First-principles data

Q: What does DD-PBE0 on HSE06 geometries give for the indium–vacancy complex (In(Ga)–V(Ga)) in wurtzite GaN (charge -2, spin 1/2, about Cs symmetry, nucleus: N with 2 Ga at 1.90 Å and 1 In at 2.07 Å, with the most spin)?
A: The isotropic ¹⁴N hyperfine coupling a is 36.8 MHz, the axial ¹⁴N hyperfine coupling b (A∥ = a + 2b) is 36.7 MHz, the quadrupole coupling eQVzz/h of ¹⁴N is 3.88 MHz and the net spin on the atom (in its Voronoi cell) is 0.799 electrons.

Q: What does PBEsol on HSE06 geometries give for the boron–carbon complex (B(Al)–C(N)) in wurtzite AlN (charge +2, spin 1/2, about Cs symmetry, nucleus: N with 1 B at 1.51 Å and 3 Al at 1.92 to 2.00 Å, 2.57 Å from the atom with the most spin, mean of 2 alike)?
A: The isotropic ¹⁴N hyperfine coupling a is 4.83 MHz, the axial ¹⁴N hyperfine coupling b (A∥ = a + 2b) is 1.52 MHz and the net spin on the atom (in its Voronoi cell) is 0.027 electrons.

Task: estimate the PBEsol on HSE06 geometries result for B on N's site in BN [F-43m] (charge +3, spin 1/2, about C1 symmetry, nucleus: N with 4 B at 1.48 to 1.58 Å, 2.69 Å from the atom with the most spin) (remark: this charge is never the stable one).
Answer: isotropic ¹⁴N hyperfine coupling a 3.25 MHz, axial ¹⁴N hyperfine coupling b (A∥ = a + 2b) 2.07 MHz, quadrupole coupling eQVzz/h of ¹⁴N 0.28 MHz and net spin on the atom (in its Voronoi cell) 0.032 electrons